DFT results

rev-vdW-DF2 gives adsorbed layer of N atoms on Al-terminated Ni₂Al₃(10-11) (slab area 1.21 × 10⁻¹⁴ cm² per cell) (remark: lies above a mixture of thinner and denser layers in rev-vdW-DF2) a Φ(θ = 6.6 nm⁻²) of 4.20 eV, a q_Bader per adsorbate (average, 6.6 nm⁻²) of -2.34 e, a Φ(θ = 8.3 nm⁻²) of 4.21 eV and a q_Bader per adsorbate (average, 8.3 nm⁻²) of -2.31 e. PBEsol ΔSCF on r2SCAN+rVV10 geometries predicts that an O atom (in C5H9O2; bonded to C, and to Si of the surface; accepting an H bond from O) of reacted acetylacetone (enol) (turned into C5H9O2 (with H from the slab, on Si)) on SiO₂(101) (α-cristobalite) with 4.9 Si-H per nm² (0.61 nm⁻² coverage) (remark: its lab check passed, but had no case like this; other products may be lower) has a BE(O 1s) relative to E_vac of the surface prior to adsorption (single-line experimental calibration) of 537.62 eV and an oxygen 1s core-electron binding energy shift (ΔCEBE) from the same level in the substrate of -0.08 eV.